Calculated properties

DFT (r2SCAN) predicts that a TaGdON2(010) slab (space group No. 33) has a specific surface energy of 1.42 J/m^2.
DFT (r2SCAN) predicts that a Bi2MgCs4(110) slab (space group No. 140) has a specific surface energy of 0.08 J/m^2.
DFT (r2SCAN) gives the (211) surface of InAl3P4 (space group I-42m) a specific surface energy of 1.14 J/m^2.
r²SCAN+rVV10 predicts that the (10-10) surface of greenockite (cadmium sulphide) has a specific surface energy of 0.54 J/m^2.
DFT (r2SCAN) gives the (103) surface of PbCrO4 (space group I41/a) (no spin) a specific surface energy of 0.37 J/m^2.
DFT (r2SCAN) gives a GeSb4SiO13B2(1-10) slab (space group No. 1) (remark: may be polar) a specific surface energy of 0.54 J/m^2.
r²SCAN+rVV10 predicts that a Ga2SeS(001) slab (space group No. 10) has a specific surface energy of 0.13 J/m^2.
DFT (r2SCAN) predicts that the (100) surface of Th3P4 (space group I-43d) has a specific surface energy of 1.32 J/m^2.
DFT (r2SCAN) predicts that a VTiZnLiN4(101) slab (space group No. 82) has a specific surface energy of 1.54 J/m^2.
r²SCAN+rVV10 predicts that a r-boron nitride(11-20) slab (space group No. 160) has a specific surface energy of 4.13 J/m^2.
DFT (r2SCAN) predicts that a RhBO3(11-23) slab (space group No. 182) (remark: may be polar) has a specific surface energy of 1.71 J/m^2.
r²SCAN+rVV10 gives the (310) surface of CsK8Br (space group I4/mmm) a specific surface energy of 0.16 J/m^2.
DFT (r2SCAN) predicts that a Ga2YLuBa4O10(101) slab (space group No. 2) has a specific surface energy of 1.02 J/m^2.
DFT (r2SCAN) predicts that the (0001) surface of Fe3O2(O2)3 (space group R-3m) has a specific surface energy of 0.55 J/m^2.
DFT (r2SCAN) gives the (11-1) surface of SrCa6Pd3O12 (space group P2/c) a specific surface energy of 0.92 J/m^2.
DFT (r2SCAN) gives an Al4AuSr(001) slab (space group No. 63) a specific surface energy of 0.89 J/m^2.